First-principles data

crystal & system & functional & remark & result \\
\hline
COOH on the (111) surface of rhodium precovered with 6.0 chlorine atoms per nm² & periodic surface cell of 1.01 square nanometres & RPBE//rev-vdW-DF2 & the same calculation in rev-vdW-DF2 missed its lab check on clean surfaces & formation energy (against H2O(g), CH4(g) and H2(g)) 2.31 eV; change in adsorption energy from the clean surface (positive if weaker) 0.31 eV \\
the aqueous cleavage of the Ga-O bond of Ga(OH)2(H2O)-OZn(OH)(H2O)2 (a cluster model of an oxide of In, Ga, Zn or Sn, such as IGZO or ITO) by oxalic acid & 3 further explicit waters, etchant at 1 mol/L, a path on which the metal first binds the new group & ωB97M-V/C-PCM//B3LYP-D4 & this method missed its lab check; in ωB97M-V/SMD it lies below a neighboring minimum, so is no barrier from that side; includes the metal's uptake of water; the metal may hold too few waters; forms with a further bridge, which can be much lower, were left out & Gibbs energy of the third transition state relative to the separated reactants (H transfer, 25 °C) -35.3 kJ/mol \\
the reaction CH3N* → CH2N* + H* on Al-terminated θ-CuAl2(001) & - & harmonic transition-state theory on optB88-vdW//rev-vdW-DF2 & the same calculation in rev-vdW-DF2 missed its lab check on barriers & log10 of the forward rate constant in s⁻¹ (200 °C) 0.0; log10 of the forward rate constant in s⁻¹ (300 °C) 2.3; log10 of the forward rate constant in s⁻¹ (400 °C) 3.8; log10 of the backward rate constant in s⁻¹ (300 °C, per site at unit coverages) 7.7 \\
N on O's site in amorphous In-Ga-Zn oxide (In:Ga:Zn = 2:3:1) & at an O site originally bonded to Ga at 1.83 Å, Ga at 1.87 Å, In at 2.16 Å, Fermi level at the conduction band minimum, against ½N2 and ½O2 & DD-PBE0 & a learned potential made the glass; not checked against measurements, and a related check on crystals missed; one site in one model & formation energy (charge +1) 6.43 eV; formation energy (charge -1) 3.27 eV \\